With r²SCAN ΔSCF on r²SCAN+rVV10 geometries, we obtain for a surface Hf atom (bonded to 7 O; 1.6 Å below the adsorbate-free surface's top heavy atom) beside reacted SiMe3Cl (split into C3H9Si (on O) and Cl (on Hf)) on hydroxyl-covered monoclinic HfO2(-111) with OH densities of 2.3 nm⁻² (terminal) and 2.3 nm⁻² (bridging) (adsorbed at a surface density of 0.76 × 10¹⁴ per cm²) (remark: its lab check passed, but had no case like this; its calibration, in a metal, may not carry over; other products may be lower; less sure for a transition metal in a compound) a Hf 4f7/2 BE (vs. E_vac of the adsorbate-free surface, one-point calibration to experiment) of 21.55 eV.
With PBE0-D3(BJ)/SMD//B3LYP-D4, we obtain for the aqueous cleavage of the Si-N bond of Si(OPO(OH)2)(OH)2-NHSiH3 (a cluster model of nitride in phosphoric acid) by HF with H3O⁺ (extra explicit H2O: 3, etchant: 1 mol/L, preassociated, mechanism: associative) (remark: this method missed its lab check; ωB97M-V's Si-N barriers are far below those from measured etch rates) a largest free energy barrier at 25 °C measured from the reactants or any preceding minimum of 17.6 kJ/mol and a log10(k_Eyring/s⁻¹) per bond at 25 °C with 1 mol/L pre-associated etchant of 9.7.
With RPBE//rev-vdW-DF2, we obtain for adsorbed BN on the Ni-terminated (100) surface of δ-Ni2Si (axis convention b < a < c) (remark: the same calculation in rev-vdW-DF2 missed its lab check) a formation energy relative to BH3(g), NH3(g) and H2(g) of -0.08 eV.
With HSE06-D3(BJ)//r²SCAN+rVV10, we obtain for the etch step (*Si)3SiH + H2O(g) + NH3(g) → (*Si)3Si(OH) + H2(g) + NH3(g) (H2O replacing H, with NH3 as the proton's relay) on (111) surface of silicon with one H atop every top-layer Si atom (surface unit cell of 1.15 nm²) (remark: r2SCAN+rVV10 missed its lab check on barriers; a higher saddle may lie on the way; the saddle covers only part of the step) an E_a from the adsorbed state of 0.85 eV, a ΔE_TS (relative to the separated reactants) of 0.32 eV and an E_TS − E_products(ads) of 1.05 eV.
Calculations on Ti-doped polar orthorhombic HfO2 (Pca2₁) with Ti on 6.25% of cation sites ((111) film, biaxial strain ε = -3%, one quasi-random cation arrangement in a Hf30Ti2O64 cell) with r²SCAN+rVV10 yield an average Born effective charge of Ti of 5.15 e, an average Born effective charge of Hf of 5.23 e and an average Born effective charge of O of -2.61 e.
Calculations on an O atom (bonded to 2 In and 1 Ga; 2.61 Å from the defect) at interstitial H (charge -1; as H on metal; nearest metals In at 1.8 Å, In at 1.9 Å, Ga at 2.8 Å, In at 3.4 Å and Ga at 3.5 Å) in amorphous indium gallium zinc oxide with an atomic ratio of In:Ga:Zn = 2:1:1 with DFT-r2SCAN (remark: such values missed their lab check; a learned potential made the glass; usually not the lowest form at this charge; the sign means little, as η is near 1) yield a C_Q(¹⁷O) of 4.81 MHz and a quadrupolar asymmetry parameter η_Q of 0.91.
With rev-vdW-DF2, we obtain for MoH2Cp2 adsorbed on Mo(110) precovered with 11.4 NH per nm² (1.75 nm² cell) (remark: it may split as it lands) an adsorbate net charge from Bader charge analysis of -0.05 e, a change in work function due to adsorption of -0.12 eV and a highest harmonic vibrational frequency of the adsorbate of 3164 cm⁻¹.
Calculations on Pt(MeCp)Me3 adsorbed on β-Si3N4(0001) with 6.0 NH2 and 6.0 NH per nm² (adsorbed as the whole molecule, 0.67 per square nanometre) with r²SCAN+rVV10 yield a Q_Bader(adsorbate), net of -0.01 e and a VL shift upon adsorption of 0.08 eV.
With r²SCAN + Boltzmann transport with a constant mean free path, we obtain for hexagonal Hf5NiSb3 (hafnium nickel antimonide) (space group P63/mcm) (r2SCAN-optimized geometry) (remark: this method missed its lab check; the mean Hall coefficient's sign depends on the scattering that is assumed; so anisotropic that a polycrystal's value can lie far from the mean) a low-field ordinary Hall constant at 295 K for a field applied along the a direction (positive if hole-like) of 3.55 ×10⁻¹⁰ m³/C, a low-field ordinary Hall coefficient R_H at 295 K for B ∥ c of 1.32 ×10⁻¹⁰ m³/C and a directionally averaged low-field Hall coefficient R_0 at T = 295 K of 2.81 ×10⁻¹⁰ m³/C.
With PBEsol + Boltzmann transport with a constant mean free path, we obtain for La3AlC (space group Pm-3m) (r2SCAN structure) (remark: not checked against measurements) an orbital MR (B ⊥ I, Bλ = 100 T nm, three-axis average) of 3.5 %, an orbital MR (B ⊥ I, Bλ = 1000 T nm, three-axis average) of 71 %, an orbital LMR at B × MFP = 100 T nm (mean of three axes) of 1.6 % and an orbital LMR at B × MFP = 1000 T nm (mean of three axes) of 18 %.
With DFT-r2SCAN, we obtain for an O atom (neighbours Ga at 2.02 Å (which has 5 O), In at 2.17 Å (5 O), In at 2.19 Å (6 O), Ga at 2.27 Å (4 O); 2.37 Å from the defect) at an O vacancy (charge 0; the missing O was bonded to 3 In and 1 Ga; nearest metals Ga at 1.8 Å, In at 1.8 Å, In at 2.2 Å, In at 2.5 Å and Ga at 3.3 Å) in amorphous InGaO_x (In/Ga = 1/1) (remark: such values missed their lab check; a learned potential made the glass) a C_Q(¹⁷O) of 2.30 MHz and a quadrupolar asymmetry parameter η_Q of 0.85.
Calculations on the Pd–Hf pair (neutral atoms, isolated) (head-on impact, CM-frame energies, lowest electronic state obtained) with scalar-relativistic MP2 (remark: not checked against measurements; lacks spin-orbit coupling, which matters here; less sure, as one determinant describes the pair poorly) yield a r_min at 100 eV of 1.158 Å.